According to DFT (PBEsol), ordered Ga0.5Al0.5As (space group #31) has a volume of 23.0 Å³ per atom.
At the DFT (PBEsol) level, VTiSr2O6 (space group #123) shows a net moment of 0.06 μB per atom.
According to rev-vdW-DF2, NiAs-type AlP (space group P63/mmc) (at 2 GPa, started as NiAs type) has a density of states within about 0.2 eV of the Fermi level of 0.171 states/eV per atom, a mean Fermi velocity of 5.752 10⁵ m/s and an enthalpy relative to the P63/mmc structure of -394.1 meV/atom.
At the MACE-MPA-0 (machine-learned potential) level, PbCo3MnSi3 (space group #146) (remark: without LO-TO splitting) shows a top optical phonon of 360 cm⁻¹.